First-principles data

formula  symmetry  method  bulk elastic modulus [GPa]
rhombohedral GaAl4PAs4  R3m  MACE-MPA-0 (machine-learned potential)  83